{"compound": "the gas-phase ion-pair formation e⁻ + HSCH2CH2SH → CH2SH⁺ + CH2SH⁻ + e⁻", "system": "parent molecule: 1,2-ethanedithiol", "method": "PBE0-D3(BJ)//ωB97X-D3(BJ)", "remark": "not checked against measurements", "thermochemical threshold Eth(0 K) [eV]": 10.39}
{"compound": "the gas-phase dissociative electron attachment e⁻ + HfCp → Hf + Cp⁻", "method": "B2GP-PLYP-D3(BJ)//ωB97X-D3(BJ)", "remark": "not checked against measurements; spin-contaminated; an atom's spin-orbit lowering may be too small", "thermochemical threshold Eth(0 K) [eV]": 2.48}
{"compound": "the gas-phase dissociative ionization e⁻ + ZnEt(NHMe) → ZnEt + NHMe⁺ (rearranged) + 2 e⁻", "method": "PBE0-D3(BJ)//ωB97X-D3(BJ)", "remark": "not checked against measurements", "thermochemical threshold Eth(0 K) [eV]": 9.11}
{"compound": "the gas-phase dissociative ionization e⁻ + Cu(OMe) → Cu⁺ + OCH3 + 2 e⁻", "method": "ωB97M-V//ωB97X-D3(BJ)", "remark": "not checked against measurements", "thermochemical threshold Eth(0 K) [eV]": 10.16}
{"compound": "gas-phase dissociative ionization e⁻ + GaMe2(CH2SiMe3) → GaMe(CH2SiMe3)⁺ + CH3 + 2 e⁻", "method": "ωB97M-V//ωB97X-D3(BJ)", "remark": "not checked against measurements", "thermochemical threshold Eth(0 K) [eV]": 8.83}
{"compound": "the gas-phase ion-pair formation e⁻ + StBu → tBu⁺ + S⁻ + e⁻", "system": "parent molecule: tert-butanethiyl radical", "method": "B2GP-PLYP-D3(BJ)//ωB97X-D3(BJ)", "remark": "not checked against measurements", "thermochemical threshold Eth(0 K) [eV]": 7.58}
{"compound": "the gas-phase dissociative ionization e⁻ + (SiH3)2O → SiH3⁺ + SiH3O + 2 e⁻", "method": "PBE0-D3(BJ)//ωB97X-D3(BJ)", "remark": "not checked against measurements", "thermochemical threshold Eth(0 K) [eV]": 13.43}
{"compound": "the gas-phase ion-pair formation e⁻ + Mg(OMe)2 → Mg(OMe)⁺ + OCH3⁻ + e⁻", "method": "r²SCAN-D4//ωB97X-D3(BJ)", "remark": "not checked against measurements", "thermochemical threshold Eth(0 K) [eV]": 9.81}